r2SCAN+D3(BJ) predicts that Cd3Hg5O8 in P1 has a volume of 14.6 Å³ per atom.
GGA-PBEsol gives CdHg4Se3STe in C2221 (-1% biaxial strain in the (010) plane) a volume of 28.9 Å³ per atom.
DFT-LDA predicts that LiLuNiSi in F-43m has a volume of 13.5 Å³ per atom.
PET-OMAD-S+D3(BJ) (machine-learned potential) gives Li2TiI6 in P-31m a volume of 28.2 Å³ per atom.